r2SCAN on r2SCAN+rVV10 geometries gives a C atom (bonded to 2 H, O and C; one of 5 alike) of intact adsorbed Ta(OEt)5 on hydroxylated α-Al2O3(0001), with 15.3 bridging OH per nm² (coverage 0.73 per nm²) a Bader atomic charge q(C) in the electronic ground state of 0.56 e, a q_Bader(C) with the core hole (hole charge included) of -0.57 e, a core-hole-induced increase in the adsorbate's Bader electron count (overestimates CT) of 0.09 and a spread of initial-state C 1s binding-energy shifts over like sites (maximum minus minimum) of 0.43 eV. r2SCAN on r2SCAN+rVV10 geometries predicts that a C atom (bonded to H, 2 C and Hf; one of 8 alike) of intact adsorbed Hf(MeCp)2Me(OMe) on Ru(0001), with a quarter layer of O in hcp hollows (2×2) (coverage 0.57 per nm²) (remark: at best metastable, as a reacted form is lower) has a Bader atomic charge q(C) in the electronic ground state of -0.13 e, a q_Bader(C) with the core hole (hole charge included) of -1.29 e, a core-hole-induced increase in the adsorbate's Bader electron count (overestimates CT) of 0.47 and a spread of initial-state C 1s binding-energy shifts over like sites (maximum minus minimum) of 0.29 eV. r2SCAN on r2SCAN+rVV10 geometries predicts that a C atom (bonded to 2 H, C and S) of intact adsorbed EtSH on AlN(0001) with 75% F coverage relative to the top-layer Al sites (1.00 nm⁻² coverage) (remark: the slab has an unscreened polarization field; a bond of the surface opens) has a Bader atomic charge q(C) in the electronic ground state of -0.04 e, a q_Bader(C) with the core hole (hole charge included) of -1.05 e and a core-hole-induced increase in the adsorbate's Bader electron count (overestimates CT) of 0.18. r2SCAN on r2SCAN+rVV10 geometries predicts that a C atom (bonded to O and 2 C, and to O of the surface) of intact adsorbed hexafluoroacetylacetone (enol) on La2O3(0001) (hexagonal phase, clean surface) (0.83 nm⁻² coverage) has a Bader atomic charge q(C) in the electronic ground state of 1.14 e. r2SCAN on r2SCAN+rVV10 geometries gives a C atom (bonded to 3 H and N; C-N 1.47 Å; one of 9 alike) of intact adsorbed Ta(NMe2)5 on clean β-Si3N4(0001) slab (0.67 nm⁻² coverage) (remark: the surface is metastable, as it has a lower form; at best metastable, as a reacted form is lower) a Bader atomic charge q(C) in the electronic ground state of 0.38 e, a q_Bader(C) with the core hole (hole charge included) of -0.75 e, a core-hole-induced increase in the adsorbate's Bader electron count (overestimates CT) of 0.21 and a spread of initial-state C 1s binding-energy shifts over like sites (maximum minus minimum) of 0.71 eV. r2SCAN on r2SCAN+rVV10 geometries gives a C atom (bonded to 3 H and Si; one of 2 alike) of intact adsorbed SiMe2Cl2 on pristine Ir(111) (0.98 nm⁻² coverage) (remark: at best metastable, as a reacted form is lower) a Bader atomic charge q(C) in the electronic ground state of -0.80 e, a q_Bader(C) with the core hole (hole charge included) of -1.46 e and a core-hole-induced increase in the adsorbate's Bader electron count (overestimates CT) of 0.29. r2SCAN on r2SCAN+rVV10 geometries predicts that a C atom (in C4H10AlO; bonded to 3 H and C; one of 2 alike) of the adsorbed product of the step O-H* + AlMe2(OiPr) → O-AlMe(OiPr)* + CH4 on amorphous HfO2 with a surface OH density of 6.7 nm⁻² (0.84 nm⁻² coverage) (remark: one small patch, and a learned potential made the glass; the product may have lower forms) has a Bader atomic charge q(C) in the electronic ground state of -0.03 e, a q_Bader(C) with the core hole (hole charge included) of -1.11 e and a core-hole-induced increase in the adsorbate's Bader electron count (overestimates CT) of 0.10. r2SCAN on r2SCAN+rVV10 geometries gives a C atom (in a molecule with no bond to the surface; bonded to 3 H and C) of intact adsorbed BuOH on α-cristobalite SiO2(101) with OSiMe3 and OH coverages of 2.4 and 2.4 nm⁻² (0.61 nm⁻² coverage) (remark: one of several forms of this termination) a Bader atomic charge q(C) in the electronic ground state of 0.04 e, a q_Bader(C) with the core hole (hole charge included) of -1.11 e and a core-hole-induced increase in the adsorbate's Bader electron count (overestimates CT) of 0.05.